Computed values

We ran PET-MAD-S 1.6+D3(BJ) (machine-learned potential) on ordered AlSe0.75S0.25 (space group P3m1) (-0.8% biaxial strain parallel to (0001)) and found that its E_strained − E_unstrained is 1.248 meV per atom and its average in-plane normal stress (+ tensile, − compressive) is -1.052 GPa.